DFT results

near-interfacial C-site Si in the SiO₂/4H-SiC(11̄00) system, site coordinated to 4 Si in the 4H-SiC layer, at a distance of 0.7 Å from interface 1 | HISS (remark: one site in one model; includes a wider rearrangement of the stack; a charge may be bound only by the small cell; the same calculation in HSE06 missed its lab check) | effective correlation energy U_eff at charge state +1: -0.02 eV